r2SCAN+rVV10 predicts that a Cl atom (bonded to Si of the surface) of reacted SnCl4 (split into Cl3Sn (on Si) and Cl (on Si)) on H-terminated Si(100)-(2×1) (one H per dimer atom) (adsorbed at an areal density of 0.85/nm²) (remark: other products may be lower) has an adsorbate–substrate bond distance d(Cl–Si) of 2.06 angstrom and a height h above the top non-H atom of the adsorbate-free slab of 1.6 angstrom. PBEsol on rescaled r2SCAN geometries predicts that a suspended (100)-oriented film, 0.77 nm in thickness, of NiSi (space group Pnma) ([001] transport at 300 K, 12 atomic layers, two Si-terminated surfaces with an as-cut outer Si–Ni interlayer distance of 0.87 Å) (remark: not checked against measurements) has a conductance per unit width in the ballistic limit (Fermi energy shifted by -0.2 eV) of 5.22 G₀/nm, a conductance per unit width in the ballistic limit (Fermi energy shifted by -0.1 eV) of 4.82 G₀/nm, a conductance per unit width in the ballistic limit (Fermi energy shifted by +0.1 eV) of 4.13 G₀/nm and a conductance per unit width in the ballistic limit (Fermi energy shifted by +0.2 eV) of 4.46 G₀/nm. PBEsol + Boltzmann transport with a constant mean free path gives Sc₂Ir (space group Fd-3m) (geometry optimized at the r²SCAN level) (remark: the same calculation in r2SCAN missed its lab check) an ordinary Hall coefficient for ω_cτ ≪ 1 at 295 K (R_H < 0 for electrons) of -8.00 ×10⁻¹⁰ m³/C. optB88-vdW//r2SCAN+rVV10 predicts that the reaction O-H* + MoO2Cl2 → O-MoO2Cl* + HCl at a full inhibitor layer of trimethoxy(propyl)silane (bound by Si(nPr)(OMe)3 + H* → SiC5H13O2* + CH4O; 1.8 per nm²), less one molecule per cell, on TiN(111) ending in a complete oxygen layer at the would-be nitrogen sites, with every third O atom bonded to H (1.62 nm² supercell) (remark: not checked against measurements) has a reaction energy to the fully separated products, referenced to the separated reactants of -0.38 eV. LDA predicts that rutile TiO2 with 2 Al for Ti and 1 O vacancy in 8 formula units (lowest arrangement found, (110) film clamped to the lattice of MoO2, space group P1, the ideal rutile cell's axes a ≤ b) (remark: not checked against measurements; undoped rutile TiO2 comes out much too soft; includes local shifts around the defects) has a mean Ti polar displacement ⟨u_a⟩ of 0.002 angstrom, an average polar displacement of Ti along b of 0.003 angstrom and a mean polar off-centring of titanium along the c axis of 0.023 angstrom. rev-vdW-DF2 predicts that Ti(N(CH3)2)2Cl adsorbed on Al-terminated Al3Ti(110) has a net adsorbate charge (Bader partitioning of the electron density) of -0.79 e, an adsorbate-induced work function change, one adsorbate per 1.4 nm² of -0.60 eV and a maximum harmonic vibrational wavenumber of the adsorbate of 2995 cm-1. HSE06 gives Hf_W in free-standing monolayer 2H-WS₂ (remark: a lower bound, as the guest's own compounds aren't counted; not checked against measurements) an E_f(q = 0), W-rich, μ_Hf = μ(hcp Hf) of -0.29 eV and an E_f(q = 0), S-rich, μ_Hf = μ(hcp Hf) of -3.03 eV. ωB97M-V/SMD//B3LYP-D4 gives the second intermediate in the aqueous cleavage of the Si-N bond of SiF3-N(SiH3)2 (a cluster model of silicon nitride) by HF with H3O⁺ (3 further explicit waters, etchant at 1 mol/L, its parts already together, associative path; at this point: adduct) a Wiberg bond order between the central Si and the leaving N of 0.47, an IAO atomic charge at the Si centre of 2.05 e and an IAO partial charge of the leaving nitrogen atom of -1.11 e. HSE06 on r2SCAN geometries predicts that Te_As substitutional defect at a 30° Shockley partial with Ga core in GaAs (space group F-43m) (Burgers vector 1/6⟨112⟩, line along ⟨110⟩, glide plane (111), core structure: glide set, with its core atoms paired along the line, one defect per 16.0 Å of line) (remark: the same calculation in r2SCAN missed its lab check in Si; includes the potential of a charged line, which depends on the cell) has a dislocation binding energy of the defect with charge +1, positive if attractive of 0.42 eV. a collision-limit estimate on r2SCAN-D4//PBE0-D3(BJ) gives the gas-phase reaction Ni(PMe3)4 → Ni(PMe3)3 + PMe3 (remark: not checked against measurements) an upper-limit estimate of log10(k_∞ / s⁻¹) at T = 200 °C of 4.7, an upper-limit estimate of log10(k_∞ / s⁻¹) at T = 300 °C of 7.6 and an upper-limit estimate of log10(k_∞ / s⁻¹) at T = 400 °C of 9.7. ωB97M-V//r2SCAN+rVV10 with a CCSD(T) cluster correction predicts that the etch step (*Ge)(*GeH)(*Si)SiH + HF(g) + HF(g) → (*Ge)(*GeH)(*Si)SiF + HF(g) + H2(g) (HF replacing H, with a second HF as the proton's relay) on 2×1-reconstructed Si₀.₅Ge₀.₅(100) surface, one H per dimer atom (bonded neighbors of one Si in the initial state: H (1.49 Å), Si (2.36 Å), Ge (2.40 Å), Ge (2.45 Å), lateral cell area 1.22 nm²) (remark: not checked against measurements; one random arrangement of the alloy) has an E_ads of both molecules together before reaction (negative if bound) of -0.45 eV, an energy of the separated products relative to the separated reactants of -0.93 eV, a reaction energy before product desorption, relative to the separated reactants of -1.34 eV and a desorption energy of the two gaseous products together of 0.41 eV. r2SCAN+rVV10 predicts that a 5-layer stack of GaS in AbbA BccB AbbA BccB AbbA stacking (stacking listed bottom to top, anions in uppercase) (remark: not checked against measurements) has an interlayer binding energy per interface of 15.60 meV/Å^2, a ΔV (top vacuum − bottom vacuum) of 0.0 mV and an out-of-plane 2D polarization (positive upward) of 0.000 pC/m.